First-principles data

When the C–Mg complex (C(Al)–Mg(Al)) in corundum (Al2O3) (charge +3, spin 3/2, about C1 symmetry, nucleus: O with 3 Al at 1.87 to 2.01 Å, 2.75 Å from the atom with the most spin) is calculated with PBEsol on HSE06 geometries (remark: the ground state is unsure), the ¹⁷O Fermi contact term is -9.64 MHz, the axial component of the ¹⁷O hyperfine tensor, (A∥ − A_iso)/2 is -27.1 MHz, the ¹⁷O nuclear quadrupole coupling e²Qq/h is -6.98 MHz and the net unpaired spin inside the atomic Voronoi polyhedron is 0.560 electrons.
We ran DFT-PBEsol on the band of the O-H stretch of hydrogen-bonded OH bonded to Si (one mode per cell) at the reacting site after the step Hf-O-H* + SiMe3(NMe2) → Hf-O-SiMe3* + HNMe2 (earlier: HfCl4 binds at O-H and loses Cl as HCl, then H2O replaces the grafted group's Cl with OH, releasing HCl (three times)) on α-cristobalite SiO2(101) with 4.9 single silanols per nm² (1.6 nm² cell) (remark: not checked against measurements; another conformer than in r2SCAN+rVV10; a dipole slope is far from the other methods'; the product may have lower forms; rough, from few k-points) and found that its in-plane infrared intensity Ix + Iy per cell is 1400 km/mol.
When interstitial H in cubic BAs [F-43m] (net spin 1 μB at charge 0 and 0 μB at charge -1, in a metastable form at charge -1) is calculated with HISS (remark: this method missed its lab check), the (−/0) acceptor level above the valence band is 1.79 eV and the (−/0) acceptor level below the conduction band is 0.36 eV.
When outward diffusion of C at the stepped Rh(211) surface (1.4 C atoms/nm², from its most stable site 2.15 to 4.3 Å deep to that up to 2.15 Å deep) is calculated with RPBE + harmonic transition-state theory on rescaled rev-vdW-DF2 geometries and vibrations (remark: the same calculation in rev-vdW-DF2 missed its lab check), the rate constant at 200 °C expressed as log₁₀(k/s⁻¹) is -2.9, the rate constant at 300 °C expressed as log₁₀(k/s⁻¹) is -0.2 and the rate constant at 400 °C expressed as log₁₀(k/s⁻¹) is 1.8.
When the reaction O-H* + AlMe3 → O-AlMe2* + CH4 (first ligand exchange) on hydroxylated β-Ga2O3(010), with 5.8 terminal OH and 5.8 bridging OH per nm² (1.37 nm² cell) is calculated with transition-state theory on HSE06-D3(BJ)//r2SCAN+rVV10 (remark: r2SCAN+rVV10 missed its lab check on barriers), the log k (base 10, s⁻¹) referenced to the adsorbed state, T = 100 °C is 6.7, the log k (base 10, s⁻¹) referenced to the adsorbed state, T = 200 °C is 8.1, the log k (base 10, s⁻¹) referenced to the adsorbed state, T = 300 °C is 9.0 and the log k (base 10, s⁻¹) referenced to the adsorbed state, T = 400 °C is 9.6.
We ran TASK on interstitial O near the interface of amorphous HfO2 on monolayer MoS2 (0.1 Å into the monolayer MoS2 from interface 1, bonded to 1 S at charge 0, bonded to 1 H + 1 Hf at charge -2) (remark: one site in one model; a metastable level in HSE06; the defect moves or rebonds away from this site; the same calculation in HSE06 missed its lab check) and found that its (-1/-2) charge transition level above the VBM of monolayer MoS2 is 1.06 eV.
When an O atom (bonded to 1 In and 2 Ga; 2.99 Å from the defect) at an O vacancy (charge +2; the missing O was bonded to 2 In and 2 Ga; nearest metals In at 2.1 Å, Ga at 2.2 Å, In at 2.2 Å, Ga at 2.5 Å and Ga at 3.7 Å) in amorphous In-Ga oxide (In:Ga = 2:1) is calculated with DFT-r2SCAN (remark: not checked against measurements; a learned potential made the glass; without the cell's charged background, about 0.2 eV higher per unit of positive charge; with the core hole its sign may differ), the ΔEB(O 1s, initial state) with respect to the pristine-film O average is -0.05 eV and the initial-state O 1s core-level binding energy shift relative to the same atom in the defect-free structure is -0.17 eV.
We ran DFT-r2SCAN on the vacancy–H complex (V(S)–H(i)) in cubic ZnS (charge +1, C2v symmetry, local vibrational mode: the 2nd highest of 3, a bend or wag of H across its bonds to Zn and Zn) and found that its fraction of the mode's kinetic energy localized on the defect's H atom is 0.98 and its tilt of the defect H atom's oscillation direction away from ⟨100⟩ is 0 °.
We ran PBEsol ΔSCF on HSE06 geometries on a Si atom (bonded to 3 O at 1.60 to 1.66 Å and 1 C at 1.91 Å; 4.6 Å from the defect's centre; 0.8 Å into the amorphous SiO2 from the interface) at interstitial H (charge +1; at the interface) in a stack of nitrided SiO2 layer on (11-20)-oriented 4H-SiC (remark: atoms' shifts narrowly missed their lab check; one small model of the interface; the frozen core made Si's shifts 12% too large in test molecules; includes this model's interface dipole) and found that its Si 2p binding energy shift with respect to the average in the interior of defect-free 4H-SiC is 2.24 eV, its initial-state Si 2p CLS vs. the mean line of the defect-free 4H-SiC interior is 1.39 eV and its screening contribution to the Si 2p binding-energy shift, referenced to the average peak position inside the 4H-SiC without the defect is 0.85 eV.
When diffusion of subsurface H toward the Co/Si-terminated CoSi2(110) surface (9.9 hydrogen adatoms per square nanometer (8 per cell), all left on the surface but the most weakly bound, which reaches its best buried site no deeper than 2.15 Å from its best site 2.15 to 4.3 Å down) is calculated with RPBE on rescaled rev-vdW-DF2 geometries (remark: not checked against measurements), the overall ΔE‡ (no ZPE correction) is 0.21 eV.
We ran DFT-r2SCAN on a Si₂Ge≡Si• defect at the SiO2/Si0.5Ge0.5(001) interface, Si0.5Ge0.5 pseudomorphic to Si (0.8 Å into the Si0.5Ge0.5 from interface 2, total charge +1, reaction: Si-H + H in a bond of the channel → bare Si + H2) (remark: one path at one site in one model; the reactants have a lower arrangement; the same calculation in HSE06 missed its lab check) and found that its EIS relative to isolated DB⁰ + H2(g) + h⁺ at the Si0.5Ge0.5 VBM is 0.33 eV.
When an ordered monolayer of the alcohol C10H5F17O (R-OH → RO* + ½ H2, R = 1H,1H,2H,2H-perfluorodecyl) on pristine (111) facet of Cu (2.6 × 10¹⁴ molecules/cm², 1 per cell) is calculated with rev-vdW-DF2 (remark: not checked against measurements), the per-molecule reaction energy ΔEr (from the uncoated surface and gaseous reactant, ΔEr < 0 favorable) is -0.78 eV, the grafting energy per unit area from the vapour onto the ungrafted surface (negative = favourable) is -2.0 eV/nm² and the bare-substrate work function is 5.08 eV.
We ran DD-PBE0 on HSE06 geometries on the Ga–F complex (Ga(Zr)–F(i)) in baddeleyite (ZrO2) (charge -1, spin 1/2, about C1 symmetry, nucleus: F with 3 Zr at 2.15 to 2.68 Å and 3 O at 2.38 to 2.45 Å, part of the defect, 2.38 Å from the atom with the most spin) (remark: this charge is never the stable one) and found that its ¹⁹F isotropic hyperfine interaction A_iso is -6.82 MHz, its ¹⁹F axial hyperfine parameter (A∥ − a_iso)/2 is -3.06 MHz and its net unpaired spin inside the atomic Voronoi polyhedron is 0.000 electrons.
We ran r2SCAN+rVV10 on the reaction AsH3(g) + Cl* → AsH2* + HCl(g) (exchange with a surface group; the molecule's H atom bonds to the surface group's Cl atom, and the rest of the molecule stays on the surface) at a surface In atom at the trench's edge on otherwise clean InAs(001)-β2(2×4) (a neighbouring As bears H, 2.96 nm² cell) and found that its transition-state interatomic distance of the H–Cl bond made in the reaction is 1.66 Å, its TS bond length of the As–H bond that is cleaved is 1.82 Å, its TS bond length of the In–Cl bond that is cleaved is 3.61 Å and its lower bound on the magnitude of the imaginary frequency at the transition state is 641 cm-1.
We ran ωB97M-V//ωB97X-D3(BJ) on the gas-phase dissociative ionization e⁻ + Zr(OMe)4(OMe2) → Zr(OMe)3(OMe2)⁺ + OCH3 + 2 e⁻ (remark: not checked against measurements) and found that its thermodynamic threshold (T = 0 K) is 9.04 eV.
We ran B3LYP-D4/C-PCM on intermediate 2 for OH⁻/N(CH3)4⁺ cleavage of the Ge–Si bond in Ge(SiH3)2(OH)–SiH3, a cluster model of SiGe, in water (3 further explicit waters, etchant at 1 mol/L, its parts already together, associative path; at this point: with the bond broken and a new group on the center) and found that its d(Ge–Si) for the bond to the leaving group is 4.295 Å.
We ran r2SCAN on HSE06 geometries on Fe on the Y site in bixbyite Y2O3 (charge 0, spin 5/2, on the Y site with 6 O at a mean 2.28 Å, about S6 symmetry, nucleus: Y with 6 O at 2.25 to 2.32 Å, 3.44 Å from the atom with the most spin, mean of 6 alike) (remark: hardly checked against measurements for such a metal; the isotropic part lacks core polarization) and found that its isotropic hyperfine constant a of yttrium-89 is -0.77 MHz and its anisotropic ⁸⁹Y hyperfine parameter b (A∥ = a + 2b) is -0.13 MHz.
When the reaction Zn-O + HBr → Zn-Br + H-O of one molecule with one Zn-O bond in amorphous InGaZnO4 (at one 1.97 Å bond picked for a low product, with the attacked Zn bonded to 4 O, and the leaving O to 2 Zn and 2 In at angles of 84°, 113° and 166° to the bond) is calculated with PBE0-D3(BJ) on r2SCAN+rVV10 geometries (remark: a learned potential made the glass; the molecule falls apart with no barrier; the attacked bond doesn't fully break), the calculated Eg(Γ) of the product cell is 3.12 eV.
We ran DFT-PBEsol on the band of the Ge-Si stretch of Si bonded to three Cl and Ge (mixed with the symmetric Si-Cl stretch of Cl bonded to Si; skeletal bend at Si bonded to three Cl and Ge; one mode per cell) at the reacting site after the step SiCl2(g) + Cl* → SiCl3* (at a surface Ge atom next to Ge) on chlorine-terminated Si(001) 2×1 surface (2.4 nm² surface cell) (remark: the product may have lower forms) and found that its harm. freq. is 314 cm-1.
When ZnO:P (P63mc, [P] = 2.6×10²¹ cm⁻³, 6.25% of Zn sites) (supercell with periodic neutral dopants, lattice constants from r2SCAN for the undoped host, m site, no spin-orbit) is calculated with HSE06 on r2SCAN geometries (remark: not checked against measurements), the EC(doped) − EC(undoped) with the host cores aligned is 0.283 eV, the spectral weight PKm(k) of the conduction band edge state is 73 % and the P character of the CBM is 9.6 %.
We ran DFT-r2SCAN on a Ga atom (bonded to 5 O; 3.72 Å from the defect) at an O vacancy (charge +2; the missing O was bonded to 1 In, 1 Ga and 2 Zn; nearest metals Ga at 1.9 Å, Zn at 2.3 Å, Zn at 2.3 Å, In at 2.8 Å and Zn at 3.4 Å) in amorphous In-Ga-Zn oxide (In:Ga:Zn = 1:3:2) (remark: such values missed their lab check; a learned potential made the glass) and found that its ⁷¹Ga QCC (C_Q) is -12.7 MHz and its asymmetry parameter of the nuclear quadrupole interaction is 0.38.
When NH3 on the (0001) surface of ruthenium precovered with 6.9 CH3 species per nm² (supercell area of 1.02 nm²) is calculated with r2SCAN+rVV10//rev-vdW-DF2 (remark: the same calculation in rev-vdW-DF2 missed its lab check on clean surfaces), the chemisorption or physisorption energy (negative if bound) is -0.91 eV and the ΔΔE_ads vs. clean surface (positive = weaker binding) is 0.39 eV.
We ran DFT-r2SCAN on oxygen vacancy near the interface of silicon (001) with Si4O5N2 (0.8 Å into the amorphous Si4O5N2 from interface 1, total charge 0, reaction: among the atoms of Si-Si + HF, a step that breaks F-H and forms Si-F and Si-H) (remark: one path at one site in one model; a more direct path may be much lower; an end point may not be fully relaxed; may include a change elsewhere in the stack; the climb out of an intermediate well exceeds this barrier; more than one step, with one saddle converged; not checked against measurements) and found that its activation energy of the forward reaction is 0.14 eV.
We ran CCSD(T)//ωB97X-D3(BJ) on IrH(CO)4 + HI → IrI(CO)4 + H2 (gas-phase protonolysis) (remark: the same calculation in ωB97M-V missed its lab check on transition metals' reaction enthalpies) and found that its molar reaction enthalpy ΔrH at T = 298 K is -32.2 kJ mol⁻¹.
We ran r2SCAN with HSE06 band edges on B on Zn's site in MgZn7Se8 [F-43m] (an ordered alloy, on the 24g site with 4 Se neighbours at a mean 2.46 Å, in the growth that favours it most, with chemical potentials relative to the elements of -0.37 eV for B and -1.6 eV for Zn) (remark: not checked against measurements) and found that its formation energy in the +1 charge state with the Fermi level at the valence band maximum is 0.15 eV, its formation energy in the -1 charge state with the Fermi level at the valence band maximum is 5.17 eV and its formation energy for EF in the middle of the band gap is 1.40 eV.
We ran optB88-vdW on rev-vdW-DF2 geometries on an ordered monolayer of the phosphonic acid C18H39O3P (R-PO(OH)2 → RPO3H* + H*, R = octadecyl, H* on a surface anion) on bare tetragonal SrTiO3(001), SrO-ended (4.95 molecules per nm², 3 per cell) (remark: not checked against measurements) and found that its per-molecule reaction energy ΔEr (from the uncoated surface and gaseous reactant, ΔEr < 0 favorable) is -4.98 eV.
We ran a collision-limit estimate on CCSD(T)//PBE0-D3(BJ) on the gas-phase reaction W(PF3)3 → W(PF3)2 + PF3 (remark: not checked against measurements) and found that its log10 k∞ (s⁻¹), upper bound, 200 °C is -10.8, its log10 k∞ (s⁻¹), upper bound, 300 °C is -5.3 and its log10 k∞ (s⁻¹), upper bound, 400 °C is -1.4.
We ran optB88-vdW on rev-vdW-DF2 geometries on an ordered monolayer of the thiol C12H23F3S (R-SH → RS* + H*, R = 12,12,12-trifluorododecyl, H* on a surface anion) on adsorbate-free rutile-type TiO2(110) (remark: this kind of calculation missed its lab check; sensitive to the slab's thickness; at one density or more, not every molecule is bonded to the surface; at one density or more, protons moved, so the layer isn't quite the equation's product) and found that its grafting density giving the lowest per-molecule energy (of 2.61, 3.49 and 3.92) is 2.61 molecules/nm².
We ran DFT-HSE06 on the O interstitial near the amorphous Al2O3/bixbyite In2O3(001) interface (inside the amorphous Al2O3 film, 5.0 Å off interface 1, 0 state bonded to 2 aluminum and 1 oxygen, -2 state bonded to 3 aluminum) (remark: one site in one model; a metastable level; its depth differs with its charge; this method missed its lab check) and found that its 0/-1 transition level above the VBM of bixbyite In2O3 is 2.54 eV, its transition level below conduction band of bixbyite In2O3 (0/-1) is 0.06 eV, its ε(0/-1) − E_VBM, a-Al2O3 is 2.51 eV, its E_CBM(a-Al2O3) − ε(0/-1) is 2.93 eV, its -1/-2 transition level above the VBM of bixbyite In2O3 is 1.67 eV and its transition level below conduction band of bixbyite In2O3 (-1/-2) is 0.94 eV.
We ran PBEsol on r2SCAN+rVV10 geometries on BaZrO3 perovskite with 2 N on O sites and 1 oxygen vacancy per 8 f.u. (lowest in energy of the configurations tested, no applied stress, space group Pm, referred to pseudocubic axes a ≤ b ≤ c) (remark: not checked against measurements) and found that its average Born effective charge of Ba along the a axis is 2.72 e, its average Born dynamical charge of Ba along b is 2.65 e, its mean cc component of the Born effective charge tensor of Ba is 2.80 e, its average Born effective charge of Zr along the a axis is 5.84 e, its average Born dynamical charge of Zr along b is 6.05 e and its mean cc component of the Born effective charge tensor of Zr is 5.46 e.
We ran DFT-r2SCAN on an O atom (bonded to 2 In and 1 Zn; 3.46 Å from the defect) at an O vacancy with one H 2.1 Å away (charge -1; as H on metal; the missing O was bonded to 2 In and 1 Ga; the metals nearest to the vacant site are Ga at 1.5 Å, In at 1.7 Å, In at 2.3 Å, Ga at 3.8 Å and In at 3.9 Å) in amorphous In-Ga-Zn oxide (In:Ga:Zn = 2:1:1) (remark: not checked against measurements; a learned potential made the glass; metals trap two of the electrons, and in HSE06 such forms are almost never as stable as charge +1; without the cell's charged background, about 0.2 eV higher per unit of positive charge; with the core hole its sign may differ) and found that its ΔEB(O 1s, initial state) with respect to the pristine-film O average is -0.29 eV and its initial-state O 1s core-level binding energy shift relative to the same atom in the defect-free structure is 0.05 eV.
When WF6 on hydroxylated MgO(111) with a bridging-OH density of 13.1 per nm² (coverage 1.09 per nm², reacted: split into WOF5 (with O from the surface, unbound) and F (on Mg), 1 W-F bond opened) is calculated with ωB97M-V//r2SCAN+rVV10 (remark: not checked against measurements; other products may be lower), the reactive adsorption energy relative to the gas-phase molecule (negative = exothermic) is -2.27 eV.